Computed values

[r2SCAN+U+rVV10] CoF11Rh2 (Iba2): E_form = -1.66 eV per atom
[r2SCAN+rVV10] RhGeSe4 (C2/m): electric field gradient Vzz at Rh = 2.63 ×10²¹ V/m², asymmetry parameter η of the Rh EFG tensor = 0.87, electric field gradient Vzz at Ge = -4.08 ×10²¹ V/m², asymmetry parameter η of the Ge EFG tensor = 0.58, Ge NQCC (absolute value) = 19.4 MHz, highest nuclear quadrupole resonance frequency of germanium = 3.14 MHz
[r2SCAN] Sr2Cu3ZnSb4 (P-4m2): mean Sr Bader volume = 19.8 Å³, mean Cu Bader volume = 16.9 Å³, mean Zn Bader volume = 17.1 Å³, mean Sb Bader volume = 30.8 Å³
[r2SCAN+U] FeNpO6Sr2 (P21/c): net magnetization = 0.50 Bohr magnetons per atom
[r2SCAN+rVV10] FrTe3YZn (Cmcm): occupied Te 5p band centre relative to the VBM = -1.90 eV
[HSE06] MgP2 (P21/c): theoretical lowest direct bandgap = 1.50 eV, theoretical energy gap including spin-orbit interaction = 1.47 eV
[r2SCAN+rVV10] BaKPS4 (Pnma): electric field gradient Vzz at K = 1.29 ×10²¹ V/m², asymmetry parameter η of the K EFG tensor = 0.94, K NQCC (absolute value) = 1.88 MHz, highest nuclear quadrupole resonance frequency of potassium = 1.07 MHz, electric field gradient Vzz at Ba = -6.33 ×10²¹ V/m², asymmetry parameter η of the Ba EFG tensor = 0.38
[r2SCAN] Ga2Rh5Si (Pbam): absorptive part of the interband relative permittivity at 3 eV = 13, absorptive part of the interband relative permittivity at 5 eV = 7.0
[r2SCAN] ScRuSn (I4/mmm): optical reflectivity R at 450 nm = 51 %, optical reflectivity R at 550 nm = 56 %, optical reflectivity R at 633 nm = 50 %, optical reflectivity R at 650 nm = 49 %
[r2SCAN] CaH8HfNa2 (I-4): mean Na Bader volume = 9.9 Å³, mean Ca Bader volume = 13.8 Å³, mean Hf Bader volume = 12.6 Å³, mean H Bader volume = 11.9 Å³
[r2SCAN+rVV10] SnGeS2 (Pmn21): E_form = -0.39 eV per atom
[r2SCAN] Ba2Ge2In (C2/m): mean Ba Bader volume = 30.2 Å³, mean In Bader volume = 33.3 Å³, mean Ge Bader volume = 33.8 Å³
[r2SCAN+rVV10] La8Sb4Te3 (C2/m): 5d orbital population per La atom (occupied states) = 2.1, lanthanum 5d band centre (filled states only, Fermi level at zero) = -2.41 eV, 4f orbital population per La atom (occupied states) = 0.1, lanthanum 4f band centre (filled states only, Fermi level at zero) = -1.99 eV, 5s orbital population per Sb atom (occupied states) = 1.5, antimony 5s band centre (filled states only, Fermi level at zero) = -9.18 eV
[r2SCAN] Ba(BrO3)2·H2O (C2/c): bulk modulus B0 = 35 GPa
[r2SCAN] MgS8Sc3Y3 (R-3m): shear modulus = 56.9 GPa, tensile modulus = 141 GPa, Poisson coefficient = 0.24, D_calc = 3.71 g/cc, bulk modulus B = 89.1 GPa, universal anisotropic index = 0.72
[r2SCAN] Sc2B3C (Pmm2): shear modulus = 220 GPa, tensile modulus = 491 GPa, Poisson coefficient = 0.12, D_calc = 3.94 g/cc, bulk modulus B = 213 GPa, universal anisotropic index = 0.15